First-principles data

Calculations on a C atom (in C4H10AlO; bonded to 3 H and C; one of 2 alike) of the adsorbed product of the step O-H* + AlMe2(OiPr) → O-AlMe(OiPr)* + CH4 on hydroxylated anatase TiO2(001) slab with 4.7 terminally bound OH per nm² of surface (θ = 0.78 nm⁻²) with r2SCAN on r2SCAN+rVV10 geometries (remark: the real surface's full reconstruction is left out; the product may have lower forms) yield an atoms-in-molecules (AIM) charge on C in the ground state of 0.04 e, a C Bader charge (core-hole state, incl. hole charge) of -1.10 e and a Bader electrons gained by the adsorbate upon core-hole creation (overestimates the charge transfer) of 0.07.
Calculations on an N atom (bonded to 3 Si, and to Ta of the surface) of intact adsorbed trisilylamine on bare cubic TaN(100), distorted (coverage 0.65 per nm²) with PBEsol ΔSCF on r2SCAN+rVV10 geometries (remark: not checked against measurements; the thin slab distorts; the surface is metastable, as it has a lower form; the slab is probably too thin, so it may be 0.4 eV off; at best metastable, as a reacted form is lower; a bond of the surface opens) yield a shift in N 1s core ionisation energy (binding energy plus adsorbate-free surface work function) relative to nitrogen attached to 3 Si in SiH3(NSi2H6) gas of -1.94 eV.
Calculations on B on Al's site in α-AlF3 (space group R-3c) with DD-RSH-CAM yield a lower bound to the Huang-Rhys S factor for electron capture at a centre in charge state +1 of 44.3 and a classical nonradiative multiphonon (NMP) barrier for electron capture in charge state +1 of 4.99 eV.
Calculations on the As_In defect in InAlP2 (space group P-4m2) with r2SCAN with HSE06 band edges (remark: such peaks were too low in GaN) yield a luminescence band maximum for radiative capture of an electron by the defect with charge +1 of 0.99 eV.